Computed values

With PBE+D3(BJ), we obtain for AuAlCl2Br2 (space group Cm) a ⟨dNN⟩ (Au site, 5-fold coordination) of 2.944 angstrom.
With DFT-PBEsol, we obtain for CaAu2ZrS4 (space group Pc) a ⟨dNN⟩ (Au site, 5-fold coordination) of 2.745 angstrom.